Computed values

a-ZrO2/a-Al2O3 stack, mean line of the regular Zr atoms inside the amorphous ZrO2 in a stack | PBEsol on HSE06 geometries (remark: one small model of the interface) | standard deviation of the initial-state Zr 3d core-level shift across atoms 0.17 eV
ZrO2/SiO2 on a (001)-oriented silicon substrate, mean line of the regular Zr atoms inside the amorphous ZrO2 in a stack | PBEsol on HSE06 geometries (remark: one small model of the interface) | standard deviation of the initial-state Zr 3d core-level shift across atoms 0.20 eV